First-principles data

- reaction IrF6* + H* → IrF5* + HF* on Si-terminated IrSi(011) (axes b < a < c) precovered with 10.2 H per nm², 1.57 nm² cell: rev-vdW-DF2 (remark: the barrier may be too low, as DFT didn't follow the whole path; DFT didn't follow the whole path; further bonds break past the saddle) dTS(Ir-F), breaking bond 2.82 angstrom, length of the forming F-H bond in the transition state 0.96 angstrom, ν_imag of the transition state (magnitude, slab frozen) 146 cm-1, net adsorbate charge at the transition state from Bader analysis -1.73 e, zero-point energy correction to the forward activation energy 0.00 eV